Computed values

When a free-standing (110) film of 8 cation layers cut from polar orthorhombic (Pca21) Hf0.5Zr0.5O2 (polar axis c, Hf and Zr in alternate planes, with 3 × (O replaced by 2 F) on each face per 37 Å² cell) is calculated with one-shot HSE06 on r2SCAN+rVV10 orbitals and geometries (remark: this method missed its lab check; it may have no barrier to the lower form; only metastable; the k-mesh can miss a band edge), the IP (bulk VBM, average of both sides) is 10.58 eV.

We ran one-shot HSE06 on r2SCAN+rVV10 orbitals and geometries on a free-standing (001) film of 6 cation layers cut from monoclinic (P21/c) ZrO2 (at -1.5% biaxial strain, bare) (remark: this method missed its lab check; the k-mesh can miss a band edge) and found that its IP (bulk VBM, average of both sides) is 8.50 eV.

When a free-standing slab model of the anatase (I41/amd) TiO₂ (101) surface containing 4 cation layers ((2×1) surface cell of 39 Å², 1 NH₃ adsorbed per side) is calculated with r2SCAN+rVV10 (remark: not checked against measurements; sensitive to the arrangement of H; the k-mesh can miss a band edge), the ionization potential (IP) at the face with the higher vacuum level is 5.77 eV, the ionization energy (IE) on the side with the lower vacuum energy is 5.73 eV, the electron affinity referenced to the higher of the slab's two vacuum levels is 3.06 eV, the electron affinity (EA) on the lower-vacuum-level side is 3.03 eV and the calculated energy gap (counting any surface states) is 2.70 eV.

When an isolated slab with 5 metal-atom layers built from bulk ferroelectric Pca21 HfO₂ in the (111) orientation (polar direction c, 45 Å² surface cell with 1 F⁻ attached to the positive face and 1 O exchanged for F on the negative face) is calculated with r2SCAN+rVV10 (remark: not checked against measurements; the k-mesh can miss a band edge), the ionization potential of the positively poled surface is 7.61 eV, the VBM depth below the vacuum level of the negative polar face is 6.95 eV, the depth of the conduction band minimum below the vacuum level of the positive polar face is 2.94 eV, the electron affinity (negative polarization face) is 2.29 eV and the calculated energy gap (counting any surface states) is 4.67 eV.

We ran HSE06 on r2SCAN+rVV10 geometries on a free-standing (01-11) film of 6 cation layers cut from hexagonal (P-3m1) La2O3 (Miller indices referred to a 3.9 × 3.9 × 6.1 Å cell, clean surface) (remark: not checked against measurements; the k-mesh can miss a band edge) and found that its mean ionization potential (IP) of the top and bottom surfaces is 5.65 eV, its E_ea averaged over the two sides is 0.98 eV and its calculated energy gap (counting any surface states) is 4.67 eV.

When a free-standing (100) film of 6 cation layers cut from cubic (fluorite, Fm-3m) CeO2 (with 1 H2O taken up on each face per 29 Å² cell) is calculated with r2SCAN+rVV10 (remark: not checked against measurements; sensitive to the arrangement of H; the k-mesh can miss a band edge), the mean ionization potential (IP) of the top and bottom surfaces is 6.61 eV, the E_ea averaged over the two sides is 4.48 eV and the calculated energy gap (counting any surface states) is 2.13 eV.

When a free-standing θ-Al₂O₃(001) slab (C2/m) with 6 cation layers (indexed on a 11.8 × 2.9 × 5.6 Å cell, 2×1 cell, with 1 × (3 O replaced by 2 N) on each face per 34 Å² cell) is calculated with r2SCAN+rVV10 (remark: not checked against measurements; the k-mesh can miss a band edge), the mean ionization potential (IP) of the top and bottom surfaces is 7.19 eV, the E_ea averaged over the two sides is 3.52 eV and the calculated energy gap (counting any surface states) is 3.67 eV.

We ran one-shot HSE06 on r2SCAN+rVV10 orbitals and geometries on a free-standing (101) slab of tetragonal (P42/nmc) HfO₂ with 6 cation layers (Miller indices based on a 3.6 × 3.6 × 5.2 Å unit cell, unpassivated, 2 Gd_Hf + 1 V_O per 45 Å² cell, Gd in the first subsurface cation layer) (remark: not checked against measurements; the doped film is only metastable; the k-mesh can miss a band edge; 4f levels left out) and found that its vacuum level on the side nearer the dopants minus the valence band edge energy is 6.68 eV, its ionization energy at the surface far from the dopants is 7.90 eV, its electron affinity χ on the dopant side is 1.62 eV, its electron affinity of the far surface is 2.84 eV and its calculated energy gap (counting any surface states) is 5.06 eV.

We ran one-shot HSE06 on r2SCAN+rVV10 orbitals and geometries on a free-standing (10-10) film of 6 cation layers cut from wurtzite (P63mc) GaN (2×1 cell, with 3 HF taken up on each face per 33 Å² cell) (remark: not checked against measurements; some molecules are loosely bound and turn easily; sensitive to the arrangement of H; the k-mesh can miss a band edge) and found that its mean ionization potential (IP) of the top and bottom surfaces is 8.77 eV, its E_ea averaged over the two sides is 5.25 eV and its calculated energy gap (counting any surface states) is 3.52 eV.

When a free-standing (110) film of 7 cation layers cut from zinc blende (F-43m) ZnO (Miller indices referred to a 4.5 × 4.5 × 4.5 Å cell, clean surface) is calculated with HSE06 on r2SCAN+rVV10 geometries (remark: not checked against measurements; the k-mesh can miss a band edge), the mean ionization potential (IP) of the top and bottom surfaces is 6.91 eV, the E_ea averaged over the two sides is 4.22 eV and the calculated energy gap (counting any surface states) is 2.69 eV.

When a freestanding (1̄11)-oriented monoclinic ZrO₂ (P21/c) thin film with a thickness of 6 cation layers (Zr-site Y doping at mid-thickness, 2 Y and 1 vacant O site per 44 Å² of film, uncapped) is calculated with r2SCAN+rVV10 (remark: not checked against measurements; the k-mesh can miss a band edge), the ionization potential (IP) at the face with the higher vacuum level is 6.86 eV, the ionization energy (IE) on the side with the lower vacuum energy is 6.45 eV, the electron affinity referenced to the higher of the slab's two vacuum levels is 3.33 eV, the electron affinity (EA) on the lower-vacuum-level side is 2.92 eV and the calculated energy gap (counting any surface states) is 3.53 eV.

When a substrate-free SnO₂ film (tetragonal rutile, P42/mnm) with (100) orientation and 2 layers of cations (zero adsorbate coverage) is calculated with r2SCAN+rVV10 (remark: the same calculation in HSE06 missed its lab check; the k-mesh can miss a band edge), the IP (bulk VBM, average of both sides) is 8.21 eV.

We ran r2SCAN+rVV10 on free-standing wz-AlN(0001) (bulk space group P6_3mc, thickness of 4 cation layers) (2×2 supercell, 3 F⁻ adsorbed on the positive surface and as many H⁺ on the negative surface per 33 Å² cell) (remark: the same calculation in HSE06 missed its lab check; sensitive to the arrangement of H; the k-mesh can miss a band edge) and found that its ionization energy (IE) from the bulk VBM at the face with positive polarization charge is 9.37 eV and its bulk-based ionization potential (IP) of the negative polar face is 4.51 eV.

When an isolated slab with 6 metal-atom layers built from bulk ferroelectric Pca21 HfO₂ in the (100) orientation (polar c direction, nothing adsorbed, each 51 Å² 1×2 cell with 1 O vacancy and 2 La in place of Hf, La in the second cation plane from the top) is calculated with one-shot HSE06 on r2SCAN+rVV10 orbitals and geometries (remark: not checked against measurements; includes a move of the O vacancy to the surface; the k-mesh can miss a band edge), the vacuum level on the side nearer the dopants minus the valence band edge energy is 8.38 eV, the ionization energy at the surface far from the dopants is 8.45 eV, the electron affinity χ on the dopant side is 3.01 eV, the electron affinity of the far surface is 3.08 eV and the calculated energy gap (counting any surface states) is 5.37 eV.